Computed values

Compound	System	Functional	Remark	NQCC C_Q for ¹⁷O [MHz]	ηQ
a-InGaZnO4 (cooling rate 270 K/ps)	O atom (bonded to 3 In; 2.94 Å from the defect) at an O vacancy (charge +2; the missing O was bonded to 1 In, 1 Ga and 1 Zn; nearest metals Zn at 2.0 Å, In at 2.3 Å, Ga at 2.5 Å, Zn at 3.1 Å and In at 3.3 Å)	DFT (r2SCAN)	such values missed their lab check; a learned potential made the glass	5.03	0.50